formula & symmetry & case & theory & result \\
\hline
Al8C2S7O & Cm & -0.75% biaxial strain in the (010) plane & MACE-MPA-0 (machine-learned potential) & strain energy per atom 0.712 meV per atom; average in-plane stress (tensile positive) -0.808 GPa \\
In$_2$Te & P6$_3$/mmc, #194 & - & PET-OMat-S (machine-learned potential) & cell volume per atom 33.3 Å³/atom \\
Ge$_4$NiTi & F222, #22 & - & r2SCAN & cell volume per atom 15.7 Å³/atom \\
MgPdZnZr & F-43m, #216 & - & PBEsol & cell volume per atom 17.0 Å³/atom \\